Calculated properties

r2SCAN meta-GGA predicts that the (01-15) surface of Co3InSnS2 (R-3m) (ending in half a plane of CoSn over S, from the bulk band edges) has a conduction band minimum below the vacuum level of 4.49 eV.

r2SCAN with HSE06 band edges predicts that a magnesium-site vacancy in MgSr2BaSi2O8 (P-3m1, No. 164) has a PL band width W(300 K) for electron capture by the -1 state of 0.71 eV.

HSE06 hybrid DFT predicts that a complex of a substitutional carbon dopant and a substitutional antimony dopant in diamond cubic Si (Fd-3m, No. 227) has a total magnetic moment in charge state +1 of 0 μB, a total magnetic moment in charge state 0 of 1 μB and a total magnetic moment in charge state -1 of 0 μB.

r2SCAN meta-GGA predicts that the (211) surface of cubic ZrO2 (Fm-3m) (ending in half a plane of ZrO2 over ZrO2) has an occupied surface-state level above the bulk VBM of 0.17 eV and a direction-averaged surface stress (tensile positive) of 1.1 N/m.